Simulation summary

## Rb2CuPd2S4 (Cmcm)
r²SCAN+rVV10 results
remark: the magnetic order is undecided
maximum magnetic moment on an individual atom: 0.38 μ_B
saturation magnetic polarisation J<sub>s</sub>: 0.00 T
min(E<sub>non</sub>-FM) − E<sub>FM</sub>: -1 meV per magnetic atom

## Mn2MoO6 (Pbcn)
r²SCAN results
maximum magnetic moment on an individual atom: 3.22 μ_B
saturation magnetic polarisation J<sub>s</sub>: 1.00 T
magnitude of the spin polarisation of the Fermi-level density of states: 100 %
min(E<sub>non</sub>-FM) − E<sub>FM</sub>: 15 meV per magnetic atom

## Ba1 La1 O2 (C2/m, monoclinic)
r²SCAN results
maximum magnetic moment on an individual atom: 0.03 μ_B
saturation magnetic polarisation J<sub>s</sub>: 0.02 T
magnitude of the spin polarisation of the Fermi-level density of states: 16 %

## Nb1 O4 Si1 (I4/mcm, tetragonal)
r²SCAN results
maximum magnetic moment on an individual atom: 0.58 μ_B
saturation magnetic polarisation J<sub>s</sub>: 0.21 T
magnitude of the spin polarisation of the Fermi-level density of states: 100 %
min(E<sub>non</sub>-FM) − E<sub>FM</sub>: 13 meV per magnetic atom

## F7 Fe2 Na2 (Imma, orthorhombic)
r²SCAN+U results
maximum magnetic moment on an individual atom: 4.07 μ_B
saturation magnetic polarisation J<sub>s</sub>: 0.08 T
min(E<sub>non</sub>-FM) − E<sub>FM</sub>: -35 meV per magnetic atom
lab value: F7 Fe2 Na2 (phase not stated): saturation moment per atom = 0.0682 μB (spontaneous moment, extrapolated to 0 K, magnetisation)

## Cr1 Cu1 Ni2 O6 (P2<sub>1</sub>/m, monoclinic)
r²SCAN+U results
maximum magnetic moment on an individual atom: 1.66 μ_B
saturation magnetic polarisation J<sub>s</sub>: 0.06 T
magnitude of the spin polarisation of the Fermi-level density of states: 99 %
min(E<sub>non</sub>-FM) − E<sub>FM</sub>: -71 meV per magnetic atom

## SrBiCoSbO6 (R3)
r²SCAN+U results
maximum magnetic moment on an individual atom: 2.62 μ_B
saturation magnetic polarisation J<sub>s</sub>: 0.00 T
min(E<sub>non</sub>-FM) − E<sub>FM</sub>: -6.9 meV per magnetic atom

## Bi1 Ni3 O6 (P-31c, trigonal)
r²SCAN+U+rVV10 results
maximum magnetic moment on an individual atom: 1.66 μ_B
saturation magnetic polarisation J<sub>s</sub>: 0.00 T
min(E<sub>non</sub>-FM) − E<sub>FM</sub>: -15 meV per magnetic atom

## CrP2O7 (P-1)
r²SCAN+U results
maximum magnetic moment on an individual atom: 1.78 μ_B
saturation magnetic polarisation J<sub>s</sub>: 0.19 T

## Al4 Co2 Mn1 (R-3m, rhombohedral)
r²SCAN results
maximum magnetic moment on an individual atom: 3.17 μ_B
saturation magnetic polarisation J<sub>s</sub>: 0.00 T
magnitude of the spin polarisation of the Fermi-level density of states: 0.00 %
min(E<sub>non</sub>-FM) − E<sub>FM</sub>: -15 meV per magnetic atom

## Bi1 Cu3 F11 Fr2 (Cm, monoclinic)
r²SCAN+U results
remark: the magnetic order is undecided
maximum magnetic moment on an individual atom: 0.81 μ_B
saturation magnetic polarisation J<sub>s</sub>: 0.04 T
min(E<sub>non</sub>-FM) − E<sub>FM</sub>: -8 meV per magnetic atom

## Sr2YMnO5 (P4/nmm)
r²SCAN+U results
maximum magnetic moment on an individual atom: 3.13 μ_B
saturation magnetic polarisation J<sub>s</sub>: 0.00 T
min(E<sub>non</sub>-FM) − E<sub>FM</sub>: -20 meV per magnetic atom

## Cu1 Ni2 Pd3 (P4mm, tetragonal)
r²SCAN results
remark: the magnetic order is undecided
maximum magnetic moment on an individual atom: 0.93 μ_B
saturation magnetic polarisation J<sub>s</sub>: 0.00 T
magnitude of the spin polarisation of the Fermi-level density of states: 0.00 %
min(E<sub>non</sub>-FM) − E<sub>FM</sub>: 0.0 meV per magnetic atom

## Co14 Ir1 La3 (P-62m, hexagonal)
r²SCAN results
maximum magnetic moment on an individual atom: 1.90 μ_B
saturation magnetic polarisation J<sub>s</sub>: 0.99 T
magnitude of the spin polarisation of the Fermi-level density of states: 67 %
min(E<sub>non</sub>-FM) − E<sub>FM</sub>: 55 meV per magnetic atom

## Gd1 Ir1 Si1 (P2<sub>1</sub>3, cubic)
r²SCAN results
remark: the magnetic order is undecided
maximum magnetic moment on an individual atom: 7.07 μ_B
saturation magnetic polarisation J<sub>s</sub>: 0.00 T
magnitude of the spin polarisation of the Fermi-level density of states: 0.00 %
min(E<sub>non</sub>-FM) − E<sub>FM</sub>: -6 meV per magnetic atom

## Co1 Ga1 N1 V3 (P2<sub>1</sub>3, cubic)
r²SCAN results
maximum magnetic moment on an individual atom: 1.23 μ_B
saturation magnetic polarisation J<sub>s</sub>: 0.27 T
magnitude of the spin polarisation of the Fermi-level density of states: 14 %
min(E<sub>non</sub>-FM) − E<sub>FM</sub>: 22 meV per magnetic atom